H/AlN(0001), with the reaction site excluded from the H coverage, reaction GaCl(g) + NH2* → NH(GaHCl)* (insertion in a surface bond) at a surface Al atom, H on three top atoms in four, a neighbouring Al bears H, 1.00 nm² cell | RPBE//r²SCAN+rVV10 (remark: not checked against measurements; a lower path may exist; other bonds change too; the surface rearranged as it relaxed) | reverse activation energy: 1.82 eV
SiO$_{2}$(101) surface (α-cristobalite) bearing 4.9 OH/nm² as single silanols, reaction O-Si(nPr)Cl2* + H → O-SiCl2* + C3H8 (ligand's removal by a hydrogen atom; following O-H* + Si(nPr)Cl3 → O-Si(nPr)Cl2* + HCl; the grafted Si is bonded to one O of the surface), 1.63 nm² cell | RPBE//r²SCAN+rVV10 (remark: not checked against measurements) | reverse barrier (largest rise from a minimum to a saddle): 1.88 eV
threefold-coordinated Ge with two Si and one Ge neighbours and an unpaired dangling bond, near SiO$_{2}$ on relaxed Si$_{0.75}$Ge$_{0.25}$(001), 0.9 Å into the Si0.75Ge0.25 from interface 1, total charge 0, reaction: Ge• + HF → Ge-F + H | RPBE (remark: one path at one site in one model; the released atom ends up bonded, not free; the products have a lower arrangement; not checked against measurements) | reverse activation energy: 0.73 eV | energy difference between final and initial states, E$_{f}$ − E$_{i}$: 0.51 eV
clean m-HfO$_{2}$($\bar{1}$11), etch step *HfF + HF(g) → *HfF-F + H (on 1 O), where F is shared with Hf (HF splitting its H-F bond; once the site has reacted with 1 HF), 1.31 nm² cell | ωB97M-V//r²SCAN+rVV10 (remark: not checked against measurements; a higher saddle may lie on the way; the saddle covers only a later part of the step; the saddle covers only part of the step) | reverse activation energy: 0.07 eV